Simulation summary

monoclinic C$_6$H$_6$N$_2$O$_2$ (P2$_1$/c, No. 14)
functional: r²SCAN+rVV10
energy of formation: -0.13 eV per atom

TiSn2 (Fddd)
functional: DFT-r2SCAN
electrons per atom (filled shells, Ti 3d): 3.0
band centre from the Fermi level (filled shells, Ti 3d): -1.31 eV
electrons per atom (filled shells, Sn 5s): 1.5
band centre from the Fermi level (filled shells, Sn 5s): -7.07 eV
electrons per atom (filled shells, Sn 5p): 2.6
band centre from the Fermi level (filled shells, Sn 5p): -2.82 eV